orthorhombic TlBaF5 [Pbcm] by HSE06 hybrid DFT => calculated direct gap Eg^dir 4.94 eV
monoclinic Cd2VO3(PO4) [P2_1] by HSE06 hybrid DFT => calculated direct gap Eg^dir 4.67 eV, calculated energy gap including spin-orbit interaction 4.47 eV
monoclinic Hf2PtSi2 [P2_1/m], non-spin-polarized by r2SCAN meta-GGA => calculated energy band gap 0.00 eV
rhombohedral Ba4TiIr2O12 [R-3m] by r2SCAN meta-GGA => V/N 13.6 Å^3/atom
triclinic LiCo5Mn6Si12N24 [P1] by r2SCAN meta-GGA => decomposition energy (negative if stable) 43 meV atom⁻¹, N(EF) 0.26 per eV per atom
monoclinic Sc2VTe5 [Pc] by r2SCAN+rVV10 => formation energy from the elements -1.08 eV/atom
monoclinic Ni3CuGe4 [Pm] by r2SCAN+rVV10 => V/N 13.6 Å^3/atom
rhombohedral thorium monocarbide [R3m] by r2SCAN meta-GGA => bulk modulus K 138 GPa; vs observed: ThC (Fm-3m): bulk modulus = 109 GPa
rhombohedral FeSbO3 [R3m] by r2SCAN+U+rVV10 => ρ_calc 5.77 g/cc, decomposition energy (negative if stable) 73 meV atom⁻¹
orthorhombic Ti8Si [Cmmm] by r2SCAN meta-GGA (remark: the magnetic order is undecided) => magnetic moment per atom 0.03 μB/atom
orthorhombic Sc3Si5 [Cmcm], non-spin-polarized by r2SCAN meta-GGA => formation energy from the elements -0.58 eV/atom; vs observed: Sc3Si5 (AlB2 type, P6/mmm): formation enthalpy = -569 kJ/mol, or -0.737 eV/atom (298 K)
tetragonal Co8Ge [I4/mmm] by GGA-PBEsol => bulk modulus K 228 GPa
trigonal Ni2Al [P-3m1] by r2SCAN meta-GGA => calculated energy band gap 0.00 eV
Ti4MnInGa2 [P4/mmm], (201) surface by r2SCAN meta-GGA => workfunction 4.37 eV
orthorhombic TaNiAs [Pnma] by r2SCAN meta-GGA => V/N 14.0 Å^3/atom
orthorhombic Cr2SnGe [Pmc2_1] by r2SCAN meta-GGA => ρ_calc 6.86 g/cc, decomposition energy (negative if stable) 135 meV atom⁻¹, energy of cohesion 3.40 eV/atom, N(EF) 0.46 per eV per atom
tetragonal Cu5In2Ga3S10 [I-4], light: 638, lifetime: 1, gap: HSE06, bands: semilocal by HSE06, with r2SCAN's spin-orbit correction => calculated band gap Eg in the photovoltaic cell 1.74 eV
tetragonal TiReO4 [I4_1md] by r2SCAN+U => V/N 10.9 Å^3/atom
hexagonal Zr5GaBi [P-6] by r2SCAN meta-GGA => V/N 22.4 Å^3/atom
monoclinic BaV2Sb2 [P2_1/m] by r2SCAN meta-GGA => V/N 27.7 Å^3/atom
BaSrCu2S3 [Pmmm] by r2SCAN meta-GGA => magnetic moment per atom 0.00 μB/atom
bridgmanite (MgSiO3) [Pnma] by diffusion Monte Carlo on cohesion (with LDA's fixed nodes) => atomisation energy per atom calculated with diffusion QMC 5.84 eV/atom
orthorhombic CrRu2Rh2 [Cmcm] by r2SCAN meta-GGA => G-modulus 153 GPa, elastic modulus 381 GPa
trigonal SmCuZnAs2 [P3m1] by r2SCAN+U (remark: 4f moments left out) => magnetic moment per atom 0.00 μB/atom